DFT results

According to DFT-HSE06, ScInO3 in Pna21 has a calculated band gap Eg of 4.23 eV.
At the DFT-HSE06 level, a thin (101)-oriented layer of AgO (~8 Å thick) shows a calculated band gap Eg of 0.00 eV.
At the WC level, VZn3 in Pm-3m shows a calculated band gap Eg of 0.00 eV.
According to PBE+D3(BJ), Al8Te2Se3S3 in P3m1 has a calculated band gap Eg of 0.54 eV.
According to rSCAN, the (0 1 0) surface plane of lautite (CuAsS) (slab thickness = 7.5 Å) has a calculated band gap Eg of 0.00 eV.
According to DFT (LDA), a 2D slab of ZrSn2S6 in C2/m (1-layer slab) has a calculated band gap Eg of 0.82 eV.
At the HSE06@PBE level, the (001) surface of rock-salt NaBr in Fm-3m (11.9 Å film) shows a calculated band gap Eg of 5.41 eV. As measured, bulk NaBr (Fm-3m) has a band gap of 7.7 eV (single crystal).
At the DFT-HSE06 level, the (11-20) surface of Ag2LiCl2Br in P3m1 (7.7 Å film) shows a calculated band gap Eg of 3.44 eV.
At the DFT-r2SCAN level, a 2D slab of Bi3Se4 in R-3m (2-layer-thick film) shows a calculated band gap Eg of 0.00 eV.
According to DFT-PBEsol, the (1 1 0) surface plane of CoNiSi2 in Pmm2 (slab thickness = 8.6 Å) has a calculated band gap Eg of 0.00 eV.
According to DFT-r2SCAN, the (11-20) surface plane of BeZn2S2Se in P3m1 (slab thickness = 7.5 Å) has a calculated band gap Eg of 3.19 eV.
At the DFT-r2SCAN level, InGa3Al2N6 in Cm shows a calculated band gap Eg of 2.08 eV.
According to r2SCAN+D3(BJ), zinc-blende AlAs in F-43m has a calculated band gap Eg of 1.81 eV. In the lab, it shows a band gap of 2.15 eV (zincblende, 300 K, indirect).
According to PBE+D3(BJ), Mg6SiGe2 in Immm has a calculated band gap Eg of 0.39 eV.
At the rSCAN level, TaNbN2 in Pc shows a calculated band gap Eg of 0.61 eV.
According to DFT-HSE06, the (110) surface of rock-salt CsCl in Fm-3m (12.2 Å film) has a calculated band gap Eg of 5.38 eV. Measurements on bulk CsCl (Pm-3m) find a band gap of 8.3 eV.
According to DFT-PBE, CoCuAl in P3m1 has a calculated band gap Eg of 0.00 eV.
At the HSE03 level, wurtzite GaN shows a calculated band gap Eg of 2.99 eV. Measurements on GaN (P63mc) find a band gap of 3.42 eV (direct).
According to DFT-PBE, TaNbN in P4/nmm has a calculated band gap Eg of 0.00 eV.
At the DFT-HSE06 level, θ-Al2O3 in C2/m shows a calculated band gap Eg of 6.17 eV. As measured, Al2O3 (C2/m) has a band gap of 7.4 eV (θ).
At the revPBE+D3(BJ) level, Cs2PbSnIBr5 in Pmmm shows a calculated band gap Eg of 0.84 eV.
According to DFT-r2SCAN, ZrTiSi4 in C2/m has a calculated band gap Eg of 0.00 eV.
At the DFT-PBEsol level, the (0001) surface plane of K3P in P63/mmc (slab thickness = 14.6 Å) shows a calculated band gap Eg of 0.42 eV.
At the HSE06@PBE level, YAlO3 in R-3c shows a calculated band gap Eg of 6.98 eV.
At the DFT-HSE06 level, a thin (10-10)-oriented layer of NbN (~8 Å thick) shows a calculated band gap Eg of 0.00 eV.
At the HSE06@PBE level, the (0001) surface plane of SnO2 in P3121 (slab thickness = 10.4 Å) shows a calculated band gap Eg of 3.39 eV. As measured, SnO2 (P42/mnm) has a band gap of 3.5 eV (n-type electrode).
At the r2SCAN+rVV10 level, the (10-10) surface plane of WMoSi2 in P-3m1 (slab thickness = 5.4 Å) shows a calculated band gap Eg of 0.00 eV.
At the DFT (LDA) level, Ca2VTaO6 in P4/mmm shows a calculated band gap Eg of 0.00 eV.
At the GW (G₀W₀@PBE) level, K4IBr2Cl in I4/mmm shows a calculated band gap Eg of 6.24 eV.
According to DFT-PBEsol, Zn2HfSnO6 in P21/c has a calculated band gap Eg of 2.43 eV.
At the DFT (LDA) level, a 2D slab of In5GaTe2Se4 shows a calculated band gap Eg of 1.15 eV.
According to DFT-HSE06, Ga6BiPO14 in R3m has a calculated band gap Eg of 2.30 eV.